GaBa2F7 (C2/c, monoclinic) (no spin) was studied in r2SCAN+U, where its atomic volume equals 16 Å³/atom.
Cu4Ti3Ca3 (Pmma, orthorhombic) was studied in r2SCAN, where its atomic volume equals 21 Å³/atom.
Hg3B2H8Te2 (C2, monoclinic) was studied in r2SCANh, where its atomic volume equals 16 Å³/atom.
Within r2SCAN, Mo3Ge2 (P321) is found to have an atomic volume of 17 Å³/atom.